DFT results

| Formula | Case | Theory | Remark | Transition-state energy relative to that on the clean surface, both referenced to the gas phase [eV] |
|---|---|---|---|---|
| the reaction SiH3CH3* → CH3* + SiH3* on Si-terminated TaSi2(10-12) precovered with 7.9 CH3 per nm² | 1.53 nm² cell | RPBE//rev-vdW-DF2 | the layer has a lower arrangement that the search missed; the barrier may be too high, as the path starts above the reactants' lowest state; the surface itself rearranges; counts from the reactant's rearranged layer; the top may be too high, as its layer is in a higher form than the reactant's; the clean surface's value is doubtful; further bonds break past the saddle | 2.15 |
| CH3CH(CH3)OH* → CH3CH(CH3)O* + H* on Ru(0001) with 1.3 2,3-dimethylbutadiene molecules per nm² preadsorbed | 1.59 nm² cell, dmbd: 2,3-dimethylbutadiene | rev-vdW-DF2 | this method missed its lab check on clean surfaces' barriers; the clean surface's cell may differ in width | -0.04 |
| surface reaction SiH3Cl* → SiH3* + Cl* over NiSi(111) (Ni/Si termination) at an iPr-amd coverage of 1.3 per nm² | 1.54 nm² cell, iPr-amd: N,N'-diisopropylacetamidinate | rev-vdW-DF2 | this method missed its lab check on clean surfaces' barriers; the clean surface was searched harder than the layer; only an estimate, as no saddle converged; the clean surface's cell may differ in width; it binds differently on the clean surface | -0.41 |
| the reaction RhH(CO)4* → Rh(CO)4* + H* on Rh(111) precovered with 6.0 NH per nm² | 1.01 nm² cell | optB88-vdW//rev-vdW-DF2 | the same calculation in rev-vdW-DF2 missed its lab check on clean surfaces' barriers; the layer rearranges into a higher form than its reference, and a lower one may exist; the clean surface's value is doubtful; the top lies below the separated reactants or products | 0.70 |